{"formula": "ordered Ta1.5Nb1.5Sn", "sg": "Pmm2, #25", "xc": "TPSS", "density of states within about 0.2 eV of the Fermi level [states/eV per atom]": 1.141}
{"formula": "Ni2SbTe2", "sg": "P63/mmc, #194", "xc": "DFT (LDA)", "density of states within about 0.2 eV of the Fermi level [states/eV per atom]": 0.526}
{"formula": "GeSc2Te4", "case": "isolated sheet", "xc": "DFT-r2SCAN", "remark": "doubtful", "work function [eV]": 4.9}
{"formula": "TaW2CN2", "sg": "P-6m2, #187", "xc": "DFT-PBE", "volume [Å³ per atom]": 11}